DFT results

With HSE06, we obtain for CdIn4Sb4S [R3m] an atomic volume of 33.3 A^3/atom.
Calculations on B2 AlRh (-2% (110) biaxial strain) with PBEsol yield a theoretical energy gap of 0.00 eV.